[PBEsol] FeCo2 (space group C2/m), -1.5% uniaxial strain along [001]: D(E) averaged from about 0.2 eV below to about 0.2 eV above EF = 0.928 states/eV per atom, spin polarization near the Fermi level = -45.72 %, max. atomic spin moment ms = 2.436 μ_B, elastic strain energy = 2.250 meV atom⁻¹, uniaxial stress (tension positive) = -4.642 GPa
[r²SCAN] InAlNSb (space group R3m), +2% biaxial strain parallel to (0001): D(E) averaged from about 0.2 eV below to about 0.2 eV above EF = 0.186 states/eV per atom
[PBE] α-molybdenum disilicide (space group I4/mmm): D(E) averaged from about 0.2 eV below to about 0.2 eV above EF = 0.086 states/eV per atom, arithmetic mean of the Voigt and Reuss shear moduli = 179.6 GPa, VRH-averaged elastic modulus E = 417.2 GPa, energy relative to the P6222 phase = -27.18 meV atom⁻¹ [experimental value: shear modulus 162.9 GPa (tetragonal, 298 K, about 95% dense, 5.966 g/cc), Young's modulus 406.9 GPa (ceramic, sintered, about 5% porosity)]
[LDA] tin (space group P6_3/mmc) (remark: doubtful): D(E) averaged from about 0.2 eV below to about 0.2 eV above EF = 0.067 states/eV per atom
[PBEsol] Fe4RhCo3 (space group P4/mmm), -2.4% biaxial strain parallel to (001): D(E) averaged from about 0.2 eV below to about 0.2 eV above EF = 0.834 states/eV per atom, spin polarization near the Fermi level = -59.96 %, max. atomic spin moment ms = 2.788 μ_B, elastic strain energy = 8.678 meV atom⁻¹, avg. in-plane stress (+ = tension) = -4.551 GPa
[PBEsol] Pt2Mo-type VNi2 (space group Immm), +4.5% uniaxial strain along [100]: D(E) averaged from about 0.2 eV below to about 0.2 eV above EF = 0.881 states/eV per atom, mean magnitude of the group velocity on the Fermi surface = 3.073 10⁵ m/s, elastic strain energy = 9.557 meV atom⁻¹, uniaxial stress (tension positive) = 5.086 GPa
[GFN1-xTB (tight binding)] Mo3Nb2VS12, two-dimensional structure, both in-plane lattice constants changed by +1.5%: D(E) averaged from about 0.2 eV below to about 0.2 eV above EF = 0.871 states/eV per atom, elastic strain energy = 3.933 meV atom⁻¹, mean in-plane 2D stress (positive = tensile) = 1.238 N/m
[LDA] CdMnTe2 (space group P-3m1), ε_[0001] = -2%, uniaxial (remark: doubtful): D(E) averaged from about 0.2 eV below to about 0.2 eV above EF = 0.730 states/eV per atom
[PBEsol] Nb2CAl MAX phase (space group P6_3/mmc): D(E) averaged from about 0.2 eV below to about 0.2 eV above EF = 0.394 states/eV per atom
[rSCAN] Pt3NiAl4 (space group R3), +2.4% biaxial strain parallel to (0001) (remark: doubtful): D(E) averaged from about 0.2 eV below to about 0.2 eV above EF = 0.193 states/eV per atom
[PW91] MnCoPd3Ni3 (space group P-4m2), +3% (100) biaxial strain, out-of-plane dimension fixed: D(E) averaged from about 0.2 eV below to about 0.2 eV above EF = 1.057 states/eV per atom, spin polarization near the Fermi level = -64.53 %, max. atomic spin moment ms = 3.612 μ_B
[rSCAN] YHg (space group Pm-3m), +1% biaxial strain parallel to (001): D(E) averaged from about 0.2 eV below to about 0.2 eV above EF = 0.802 states/eV per atom, mean magnitude of the group velocity on the Fermi surface = 4.559 10⁵ m/s, elastic strain energy = 1.464 meV atom⁻¹, avg. in-plane stress (+ = tension) = 0.894 GPa